Computed values

| Compound | Case | Functional | Remark | Result |
|---|---|---|---|---|
| amorphous SiO2 with 4.1 OH/nm² | Mo(CO)6 adsorbed on a full inhibitor layer of (dimethylamino)trimethylsilane (bound by SiMe3(NMe2) + H* → SiC3H9* + C2H7N; 2.8 per nm²), less one molecule per cell,, A = 1.45 nm² per cell | transition-state theory on r2SCAN+rVV10 | not checked against measurements; one patch of a glass that a learned potential made; the slab has a lower form; with estimated vibrations | activation energy of non-dissociative desorption at 250 °C (Arrhenius) 0.49 eV; log10 of the prefactor of molecular desorption in s⁻¹ at 250 °C 16.4; log10 of the rate coefficient for molecular desorption in s⁻¹ at 150 °C 10.6; log10 of the rate coefficient for molecular desorption in s⁻¹ at 250 °C 11.7; log10 of the rate coefficient for molecular desorption in s⁻¹ at 350 °C 12.4 |
| bare (0001) face of ruthenium | (ethylcyclopentadienyl)(pyrrolyl)ruthenium adsorbed on a full inhibitor layer of aniline (bound by aniline → C6H6N* + ½ H2; 1.9 per nm²), less one molecule per cell,, A = 1.57 nm² per cell | transition-state theory on optB88-vdW//r2SCAN+rVV10 | not checked against measurements; with estimated vibrations | activation energy of non-dissociative desorption at 250 °C (Arrhenius) 3.29 eV; log10 of the rate coefficient for molecular desorption in s⁻¹ at 150 °C -21.1; log10 of the rate coefficient for molecular desorption in s⁻¹ at 250 °C -13.6; log10 of the rate coefficient for molecular desorption in s⁻¹ at 350 °C -8.5 |
| bare (110) face of tungsten | MoOF4 adsorbed on a full inhibitor layer of butanethiol (bound by BuSH → C4H9* + S* + ½ H2; 2.7 per nm²), A = 1.48 nm² per cell | transition-state theory on r2SCAN+rVV10 | not checked against measurements; the inhibitors move aside, over an unknown barrier; with estimated vibrations | activation energy of non-dissociative desorption at 400 °C (Arrhenius) 2.81 eV; log10 of the prefactor of molecular desorption in s⁻¹ at 400 °C 18.5; log10 of the rate coefficient for molecular desorption in s⁻¹ at 250 °C -8.6; log10 of the rate coefficient for molecular desorption in s⁻¹ at 400 °C -2.5; log10 of the rate coefficient for molecular desorption in s⁻¹ at 550 °C 1.3 |
| amorphous Si3N4 with 4.3 NH2 and 4.3 NH per nm² | tricarbonyl(trimethylenemethane)ruthenium adsorbed on a full inhibitor layer of butyltrihydroxysilane (bound by Si(nBu)(OH)3 + NH2* → SiC4H11O3* + NH3; 3.4 per nm²), less one molecule per cell,, 1.16 nm² cell | transition-state theory on ωB97M-V//r2SCAN+rVV10 | not checked against measurements; one patch of a glass that a learned potential made; the reference layer relaxed to a lower form; the slab has a lower form; with estimated vibrations | activation energy of non-dissociative desorption at 250 °C (Arrhenius) 0.68 eV; log10 of the rate coefficient for molecular desorption in s⁻¹ at 150 °C 9.4; log10 of the rate coefficient for molecular desorption in s⁻¹ at 250 °C 11.0; log10 of the rate coefficient for molecular desorption in s⁻¹ at 350 °C 12.0 |
| amorphous Al2O3 with 7.2 OH/nm² | MoO2Cl2 adsorbed on a full inhibitor layer of CF3C2H4SH (bound by CF3C2H4SH + OH* → C3H4SF3* + H2O; 2.7 per nm²), less one molecule per cell,, A = 1.11 nm² per cell | transition-state theory on r2SCAN+rVV10 | not checked against measurements; one patch of a glass that a learned potential made; the slab has a lower form; with estimated vibrations | activation energy of non-dissociative desorption at 400 °C (Arrhenius) 1.24 eV; log10 of the prefactor of molecular desorption in s⁻¹ at 400 °C 17.3; log10 of the rate coefficient for molecular desorption in s⁻¹ at 250 °C 5.4; log10 of the rate coefficient for molecular desorption in s⁻¹ at 400 °C 8.0; log10 of the rate coefficient for molecular desorption in s⁻¹ at 550 °C 9.7 |